DFT results

orthorhombic Ba2 Hf1 S5 Zn1 in Cmc21, no. 36, free holes by HSE06+SOC => S at carrier concentration 1e+18 cm⁻³ and T = 900 K 729 μV/K, S at carrier concentration 1e+19 cm⁻³ and T = 900 K 531 μV/K, S at carrier concentration 1e+20 cm⁻³ and T = 900 K 336 μV/K, S at carrier concentration 1e+21 cm⁻³ and T = 900 K 159 μV/K
chalcopyrite In0.5Ga0.5P in I-42d, no. 122, free holes by r2SCAN+SOC => S at carrier concentration 1e+18 cm⁻³ and T = 900 K 684 μV/K, S at carrier concentration 1e+19 cm⁻³ and T = 900 K 486 μV/K, S at carrier concentration 1e+20 cm⁻³ and T = 900 K 292 μV/K, S at carrier concentration 1e+21 cm⁻³ and T = 900 K 121 μV/K
tetragonal Ag1 Cu2 P1 Se4 in I-42m, no. 121, free holes by HSE06+SOC => S at carrier concentration 1e+18 cm⁻³ and T = 900 K 716 μV/K, S at carrier concentration 1e+19 cm⁻³ and T = 900 K 520 μV/K, S at carrier concentration 1e+20 cm⁻³ and T = 900 K 331 μV/K, S at carrier concentration 1e+21 cm⁻³ and T = 900 K 167 μV/K
scheelite-type silver pertechnetate in I41/a, no. 88, free holes by HSE06+SOC => S at carrier concentration 1e+18 cm⁻³ and T = 900 K 854 μV/K, S at carrier concentration 1e+19 cm⁻³ and T = 900 K 656 μV/K, S at carrier concentration 1e+20 cm⁻³ and T = 900 K 457 μV/K, S at carrier concentration 1e+21 cm⁻³ and T = 900 K 258 μV/K
trigonal Cd2 Mg1 O3 in P-3m1, no. 164, electrons in the conduction band by HSE06+SOC => S at carrier concentration 1e+18 cm⁻³ and T = 900 K -447 μV/K, S at carrier concentration 1e+19 cm⁻³ and T = 900 K -254 μV/K, S at carrier concentration 1e+20 cm⁻³ and T = 900 K -95 μV/K
chalcopyrite-type LiPN2, electrons in the conduction band by HSE06+SOC => S at carrier concentration 1e+18 cm⁻³ and T = 900 K -529 μV/K, S at carrier concentration 1e+19 cm⁻³ and T = 900 K -332 μV/K, S at carrier concentration 1e+20 cm⁻³ and T = 900 K -151 μV/K
monoclinic Cu2 S5 Sr2 Zr1 in C2/m, no. 12, electrons in the conduction band by HSE06+SOC => S at carrier concentration 1e+18 cm⁻³ and T = 900 K -477 μV/K, S at carrier concentration 1e+19 cm⁻³ and T = 900 K -427 μV/K, S at carrier concentration 1e+20 cm⁻³ and T = 900 K -239 μV/K, S at carrier concentration 1e+21 cm⁻³ and T = 900 K -73 μV/K
tetragonal Ba1 Cu1 F1 Se1 in P4/nmm, no. 129, electrons in the conduction band by r2SCAN+SOC => S at carrier concentration 1e+18 cm⁻³ and T = 900 K -556 μV/K, S at carrier concentration 1e+19 cm⁻³ and T = 900 K -360 μV/K, S at carrier concentration 1e+20 cm⁻³ and T = 900 K -177 μV/K
cubic Laves phase PrPt2, electrons in the conduction band by r2SCAN+SOC (remark: The undoped crystal's own electrons and holes change the coefficient by 10 μV/K or more up to 10²¹ per cm³ at 300 K, up to 10²¹ at 600 K and up to 10²¹ at 900 K, and the second set's often at heavier doping and lower temperature too. Those values, of which some even have their sign reversed, hang on the overlap, and on giving electrons and holes the same relaxation time) => S at carrier concentration 1e+18 cm⁻³ and T = 900 K 37 μV/K, S at carrier concentration 1e+19 cm⁻³ and T = 900 K 37 μV/K, S at carrier concentration 1e+20 cm⁻³ and T = 900 K 37 μV/K, S at carrier concentration 1e+21 cm⁻³ and T = 900 K 30 μV/K
InV3O9 in C2/c, electrons by r2SCAN+SOC => S at carrier concentration 1e+18 cm⁻³ and T = 900 K -764 μV/K, S at carrier concentration 1e+19 cm⁻³ and T = 900 K -566 μV/K, S at carrier concentration 1e+20 cm⁻³ and T = 900 K -368 μV/K, S at carrier concentration 1e+21 cm⁻³ and T = 900 K -169 μV/K
hexagonal Ca1 In2 P2 in P63/mmc, no. 194, free holes by r2SCAN+SOC (remark: The undoped crystal's own electrons and holes change the coefficient by 10 μV/K or more up to 10¹⁸ per cm³ at 900 K, and the second set's often at heavier doping and lower temperature too. Those values hang on the gap, and on giving electrons and holes the same relaxation time. r2SCAN usually makes a gap too narrow. HSE06 gives these bands a gap of 1.12 eV) => S at carrier concentration 1e+18 cm⁻³ and T = 900 K 445 μV/K, S at carrier concentration 1e+19 cm⁻³ and T = 900 K 304 μV/K, S at carrier concentration 1e+20 cm⁻³ and T = 900 K 128 μV/K
rhombohedral zinc hexafluorostannate in R-3, no. 148, free holes by HSE06+SOC => S at carrier concentration 1e+18 cm⁻³ and T = 900 K 856 μV/K, S at carrier concentration 1e+19 cm⁻³ and T = 900 K 658 μV/K, S at carrier concentration 1e+20 cm⁻³ and T = 900 K 459 μV/K, S at carrier concentration 1e+21 cm⁻³ and T = 900 K 260 μV/K
monoclinic zinc diarsenide, electrons in the conduction band by r2SCAN+SOC (remark: The undoped crystal's own electrons and holes change the coefficient by 10 μV/K or more up to 10¹⁸ per cm³ at 600 K and up to 10¹⁹ at 900 K, and the second set's often at heavier doping and lower temperature too. Those values hang on the gap, and on giving electrons and holes the same relaxation time. r2SCAN usually makes a gap too narrow. HSE06 gives these bands a gap of 0.91 eV) => S at carrier concentration 1e+18 cm⁻³ and T = 900 K -155 μV/K, S at carrier concentration 1e+19 cm⁻³ and T = 900 K -315 μV/K, S at carrier concentration 1e+20 cm⁻³ and T = 900 K -201 μV/K, S at carrier concentration 1e+21 cm⁻³ and T = 900 K -90 μV/K
γ-ZrNiH3, free holes by r2SCAN+SOC (remark: The undoped crystal's own electrons and holes change the coefficient by 10 μV/K or more up to 10²¹ per cm³ at 300 K, up to 10²¹ at 600 K and up to 10²¹ at 900 K, and the second set's often at heavier doping and lower temperature too. Those values hang on the overlap, and on giving electrons and holes the same relaxation time. r2SCAN can close a real gap) => S at carrier concentration 1e+18 cm⁻³ and T = 900 K 4 μV/K, S at carrier concentration 1e+19 cm⁻³ and T = 900 K 4 μV/K, S at carrier concentration 1e+20 cm⁻³ and T = 900 K 4 μV/K, S at carrier concentration 1e+21 cm⁻³ and T = 900 K 5 μV/K
monoclinic Ba2 Cu2 S3 in C2/m, no. 12, electrons in the conduction band by r2SCAN+SOC (remark: The undoped crystal's own electrons and holes change the coefficient by 10 μV/K or more up to 10¹⁹ per cm³ at 900 K, and the second set's often at heavier doping and lower temperature too. Those values hang on the gap, and on giving electrons and holes the same relaxation time. r2SCAN usually makes a gap too narrow. HSE06 gives these bands a gap of 1.49 eV) => S at carrier concentration 1e+18 cm⁻³ and T = 900 K -312 μV/K, S at carrier concentration 1e+19 cm⁻³ and T = 900 K -378 μV/K, S at carrier concentration 1e+20 cm⁻³ and T = 900 K -210 μV/K, S at carrier concentration 1e+21 cm⁻³ and T = 900 K -73 μV/K
BaAl2GeS6 in P1, electrons by r2SCAN+SOC => S at carrier concentration 1e+18 cm⁻³ and T = 900 K -763 μV/K, S at carrier concentration 1e+19 cm⁻³ and T = 900 K -565 μV/K, S at carrier concentration 1e+20 cm⁻³ and T = 900 K -367 μV/K, S at carrier concentration 1e+21 cm⁻³ and T = 900 K -172 μV/K
orthorhombic B3 K1 O9 Sr4 in Ama2, no. 40, electrons in the conduction band by r2SCAN+SOC => S at carrier concentration 1e+18 cm⁻³ and T = 900 K -550 μV/K, S at carrier concentration 1e+19 cm⁻³ and T = 900 K -354 μV/K, S at carrier concentration 1e+20 cm⁻³ and T = 900 K -169 μV/K
Li2SiF6 in P321, holes by r2SCAN+SOC (remark: The holes are so heavy that they may hop rather than move in bands, which the calculation assumes) => S at carrier concentration 1e+18 cm⁻³ and T = 900 K 922 μV/K, S at carrier concentration 1e+19 cm⁻³ and T = 900 K 724 μV/K, S at carrier concentration 1e+20 cm⁻³ and T = 900 K 526 μV/K, S at carrier concentration 1e+21 cm⁻³ and T = 900 K 327 μV/K
orthorhombic Ca1 Li1 N1 in Pnma, no. 62, free holes by r2SCAN+SOC => S at carrier concentration 1e+18 cm⁻³ and T = 900 K 870 μV/K, S at carrier concentration 1e+19 cm⁻³ and T = 900 K 672 μV/K, S at carrier concentration 1e+20 cm⁻³ and T = 900 K 474 μV/K, S at carrier concentration 1e+21 cm⁻³ and T = 900 K 279 μV/K
L12 TiPt3, free holes by HSE06+SOC => S at carrier concentration 1e+18 cm⁻³ and T = 900 K -32 μV/K, S at carrier concentration 1e+19 cm⁻³ and T = 900 K -32 μV/K, S at carrier concentration 1e+20 cm⁻³ and T = 900 K -30 μV/K, S at carrier concentration 1e+21 cm⁻³ and T = 900 K 3 μV/K
rhombohedral Mo2 O11 Ta2 in R-3m, no. 166, free holes by HSE06+SOC => S at carrier concentration 1e+18 cm⁻³ and T = 900 K 850 μV/K, S at carrier concentration 1e+19 cm⁻³ and T = 900 K 651 μV/K, S at carrier concentration 1e+20 cm⁻³ and T = 900 K 453 μV/K, S at carrier concentration 1e+21 cm⁻³ and T = 900 K 253 μV/K
rhombohedral Cs1 Nd1 Te2 in R-3m, no. 166, electrons in the conduction band by r2SCAN+SOC => S at carrier concentration 1e+18 cm⁻³ and T = 900 K -667 μV/K, S at carrier concentration 1e+19 cm⁻³ and T = 900 K -471 μV/K, S at carrier concentration 1e+20 cm⁻³ and T = 900 K -277 μV/K, S at carrier concentration 1e+21 cm⁻³ and T = 900 K -110 μV/K
tetragonal Bi1 Ca4 O1 Sb1 in I4mm, no. 107, electrons in the conduction band by r2SCAN+SOC (remark: The undoped crystal's own electrons and holes change the coefficient by 10 μV/K or more up to 10¹⁸ per cm³ at 900 K, and the second set's often at heavier doping and lower temperature too. Those values hang on the gap, and on giving electrons and holes the same relaxation time. r2SCAN usually makes a gap too narrow. HSE06 gives these bands a gap of 1.09 eV) => S at carrier concentration 1e+18 cm⁻³ and T = 900 K -483 μV/K, S at carrier concentration 1e+19 cm⁻³ and T = 900 K -317 μV/K, S at carrier concentration 1e+20 cm⁻³ and T = 900 K -153 μV/K
BaSrGe in Pnma, holes by r2SCAN+SOC (remark: The undoped crystal's own electrons and holes change the coefficient by 10 μV/K or more up to 10¹⁸ per cm³ at 300 K, up to 10¹⁹ at 600 K and up to 10²⁰ at 900 K, and the second set's often at heavier doping and lower temperature too. Those values, of which some even have their sign reversed, hang on the gap, and on giving electrons and holes the same relaxation time. r2SCAN usually makes a gap too narrow. HSE06 gives these bands a gap of 0.36 eV) => S at carrier concentration 1e+18 cm⁻³ and T = 900 K -43 μV/K, S at carrier concentration 1e+19 cm⁻³ and T = 900 K 36 μV/K, S at carrier concentration 1e+20 cm⁻³ and T = 900 K 178 μV/K, S at carrier concentration 1e+21 cm⁻³ and T = 900 K 91 μV/K